Computed values

## PtNi5Al6(0 1 0) slab (Cmmm), thickness t = 6.2 Å
GGA-PBEsol results
density of states within about 0.2 eV of the Fermi level: 0.448 states/eV per atom

## Sc3RhAl3Sn2(10-10) slab (P-62m), thickness t = 6.0 Å
r²SCAN results
density of states within about 0.2 eV of the Fermi level: 0.588 states/eV per atom

## Cs2OsCl5Br (I4mm)
r²SCAN results
remark: doubtful: the cell's symmetry or starting geometry may have kept it from a lower structure
density of states within about 0.2 eV of the Fermi level: 0.538 states/eV per atom
spin polarisation near the Fermi level: -100 %

## Fe3Pt2Ni(1 0 1) slab (P4/mmm), thickness t = 10.3 Å
GGA-PBEsol results
density of states within about 0.2 eV of the Fermi level: 0.871 states/eV per atom
spin polarisation near the Fermi level: -56.89 %
largest spin moment on one atom: 3.019 μB